With r2SCAN, we obtain for Y2Ni2Rh5Zn (space group P4/mbm) a plasma frequency of 2.75 eV, a rms Fermi velocity of 2.42 ×10⁵ m/s, a resistivity times mean free path of 17.3 ×10⁻¹⁶ Ω m², a lowest plasma frequency of 2.38 eV, a highest plasma frequency of 3.36 eV and a resistivity times mean free path along best axis of 12.0 ×10⁻¹⁶ Ω m². With r2SCAN, we obtain for Ba8Ag2In3 (space group Cmmm) a plasma frequency of 1.98 eV, a rms Fermi velocity of 2.76 ×10⁵ m/s, a resistivity times mean free path of 37.7 ×10⁻¹⁶ Ω m², a lowest plasma frequency of 1.61 eV, a highest plasma frequency of 2.13 eV and a resistivity times mean free path along best axis of 32.1 ×10⁻¹⁶ Ω m². With r2SCAN, we obtain for Sc3AuN (space group Imma) a plasma frequency of 2.81 eV, a rms Fermi velocity of 2.60 ×10⁵ m/s, a resistivity times mean free path of 18.9 ×10⁻¹⁶ Ω m², a lowest plasma frequency of 2.64 eV, a highest plasma frequency of 3.02 eV and a resistivity times mean free path along best axis of 15.3 ×10⁻¹⁶ Ω m². Calculations on Sc4Cr2In3C3 (space group C2/c) with r2SCAN yield a plasma frequency of 3.14 eV, a rms Fermi velocity of 4.40 ×10⁵ m/s, a resistivity times mean free path of 26.1 ×10⁻¹⁶ Ω m², a lowest plasma frequency of 0.81 eV, a highest plasma frequency of 3.81 eV and a resistivity times mean free path along best axis of 18.2 ×10⁻¹⁶ Ω m². With r2SCAN, we obtain for TiCu4ZnGa2 (space group P4/mmm) a plasma frequency of 4.91 eV, a rms Fermi velocity of 6.10 ×10⁵ m/s, a resistivity times mean free path of 13.0 ×10⁻¹⁶ Ω m², a lowest plasma frequency of 3.94 eV, a highest plasma frequency of 5.33 eV and a resistivity times mean free path along best axis of 11.3 ×10⁻¹⁶ Ω m². Calculations on Y5ZrPt6 (space group Immm) with r2SCAN yield a plasma frequency of 5.16 eV, a rms Fermi velocity of 5.99 ×10⁵ m/s, a resistivity times mean free path of 11.7 ×10⁻¹⁶ Ω m², a lowest plasma frequency of 4.43 eV, a highest plasma frequency of 5.55 eV and a resistivity times mean free path along best axis of 10.3 ×10⁻¹⁶ Ω m². With r2SCAN, we obtain for Sc4Au3Sn (space group R-3m) a plasma frequency of 3.47 eV, a rms Fermi velocity of 4.29 ×10⁵ m/s, a resistivity times mean free path of 20.4 ×10⁻¹⁶ Ω m², a lowest plasma frequency of 3.42 eV, a highest plasma frequency of 3.49 eV and a resistivity times mean free path along best axis of 19.9 ×10⁻¹⁶ Ω m². Calculations on Ca4C3S (space group P1) with r2SCAN yield a plasma frequency of 0.26 eV, a rms Fermi velocity of 1.57 ×10⁵ m/s, a lowest plasma frequency of 0.13 eV, a highest plasma frequency of 0.39 eV and a resistivity times mean free path along best axis of 601 ×10⁻¹⁶ Ω m². With r2SCAN, we obtain for Mg8RhAg2 (space group Immm) a plasma frequency of 5.19 eV, a rms Fermi velocity of 8.15 ×10⁵ m/s, a resistivity times mean free path of 15.5 ×10⁻¹⁶ Ω m², a lowest plasma frequency of 4.11 eV, a highest plasma frequency of 6.23 eV and a resistivity times mean free path along best axis of 11.2 ×10⁻¹⁶ Ω m². Calculations on NiCuIn4 (space group I4/mcm) with r2SCAN yield a plasma frequency of 6.34 eV, a rms Fermi velocity of 9.26 ×10⁵ m/s, a resistivity times mean free path of 11.7 ×10⁻¹⁶ Ω m², a lowest plasma frequency of 6.23 eV, a highest plasma frequency of 6.56 eV and a resistivity times mean free path along best axis of 11.1 ×10⁻¹⁶ Ω m². Calculations on Y3Sc3IrGe2 (space group Amm2) with r2SCAN yield a plasma frequency of 1.29 eV, a rms Fermi velocity of 1.73 ×10⁵ m/s, a resistivity times mean free path of 54.0 ×10⁻¹⁶ Ω m², a lowest plasma frequency of 0.61 eV, a highest plasma frequency of 1.89 eV and a resistivity times mean free path along best axis of 26.9 ×10⁻¹⁶ Ω m². Calculations on MoFe4Ni (space group F-43m) with r2SCAN yield a plasma frequency of 3.37 eV, a rms Fermi velocity of 2.57 ×10⁵ m/s, a resistivity times mean free path of 12.5 ×10⁻¹⁶ Ω m² and a spin polarisation of current of -30 %. Calculations on Y2TiAl3 (space group R-3m) with r2SCAN yield a plasma frequency of 1.55 eV, a rms Fermi velocity of 2.68 ×10⁵ m/s, a resistivity times mean free path of 60.0 ×10⁻¹⁶ Ω m², a lowest plasma frequency of 1.47 eV, a highest plasma frequency of 1.59 eV and a resistivity times mean free path along best axis of 57.7 ×10⁻¹⁶ Ω m². With r²SCAN+rVV10, we obtain for RbMgSnTe3 (space group P2_1/m) a plasma frequency of 1.88 eV, a rms Fermi velocity of 3.87 ×10⁵ m/s, a resistivity times mean free path of 54.6 ×10⁻¹⁶ Ω m², a lowest plasma frequency of 0.41 eV, a highest plasma frequency of 3.10 eV and a resistivity times mean free path along best axis of 20.0 ×10⁻¹⁶ Ω m². With r2SCAN, we obtain for Sr2PdZn5 (space group Cmcm) a plasma frequency of 3.55 eV, a rms Fermi velocity of 4.58 ×10⁵ m/s, a resistivity times mean free path of 20.2 ×10⁻¹⁶ Ω m², a lowest plasma frequency of 3.12 eV, a highest plasma frequency of 4.01 eV and a resistivity times mean free path along best axis of 16.8 ×10⁻¹⁶ Ω m². With r2SCAN, we obtain for Pt4Cu3Al (space group I4/mmm) a plasma frequency of 5.28 eV, a rms Fermi velocity of 6.23 ×10⁵ m/s, a resistivity times mean free path of 12.0 ×10⁻¹⁶ Ω m², a lowest plasma frequency of 5.21 eV, a highest plasma frequency of 5.42 eV and a resistivity times mean free path along best axis of 11.9 ×10⁻¹⁶ Ω m².